First-principles data

Q: What does r²SCAN+U give for La2NiSnO6 (space group P21/c)?
A: The rate of change of the band gap with pressure is 7.3 meV/GPa, the calculated ∂Eg/∂(ln V) is -1.15 eV, the calculated volume deformation potential of the minimum direct band gap is -1.12 eV, the slope of ln(magnetic moment) vs. ln(volume) is 0.01 and the K is 158 GPa.

Q: What does DFT-HSE06 give for C₁₀H₁₈BrNO₄S (space group P2₁)?
A: The calculated band gap is 5.0 eV.

Q: What does DFT-r2SCAN give for V₃Al (space group P4/mmm)?
A: The imaginary part of the interband dielectric function at 3 eV is 20 and the imaginary part of the interband dielectric function at 5 eV is 8.7.

Task: estimate the r²SCAN+U result for Sr₂CoInO₅ (space group Cmc2₁).
Answer: modulus of the indium nuclear quadrupole coupling e²Qq/h 101 MHz and highest In NQR frequency 16.1 MHz

Task: estimate the DFT-r2SCAN result for Zr₄N₃ (space group I4/mmm).
Answer: plasma energy ħω_p 4.24 eV, rms band velocity at the Fermi level 4.43 ×10⁵ m/s, interconnect figure of merit ρλ 14.1 ×10⁻¹⁶ Ω m², minimum unscreened plasma frequency 4.16 eV, max. plasma freq. 4.40 eV and product of bulk resistivity and mean free path (ρ0λ) along the optimal axis 13.7 ×10⁻¹⁶ Ω m²

Task: estimate the r²SCAN+rVV10 result for K4Ce3HfSe8 (space group R-3m).
Answer: occupation n_4p per Se atom 4.8 and occupied Se 4p band center relative to the Fermi level -3.80 eV

Task: estimate the DFT-HSE06 result for CsScSnF₆ (space group P3).
Answer: calculated direct gap Eg^dir 6.09 eV, calculated band gap with SOC 5.94 eV and calculated Eg^dir (with SOC) 6.05 eV

Q: What does DFT-r2SCAN give for RuRh₄Pt₄ (space group I4/mmm)?
A: The density of states at the Fermi energy is 1.38 per eV per atom.

Task: estimate the r²SCAN shifted to the HSE06 gap result for Ag2ZnAlF7 (space group Imma).
Answer: n∞ 1.55, high-frequency dielectric constant 2.40, refractive index at a wavelength of 589 nm 1.56, Δn (long-wavelength limit) 0.001, birefringence at 589 nm 0.001 and Vd 66

Task: estimate the DFT-r2SCAN result for MgCu₅In₇ (space group Imm2).
Answer: mean Bader charge on magnesium atoms 1.54 e, mean Bader charge on copper atoms -0.30 e and mean Bader charge on indium atoms -0.01 e

Task: estimate the DFT-r2SCAN result for Mg2ScNpN4 (space group P2/m).
Answer: local magnetic moment on Np 1.83 μB

Q: What does DFT-r2SCAN give for La₃Cu₄ (space group Cmcm)?
A: The mean atomic volume is 22 Å³ per atom.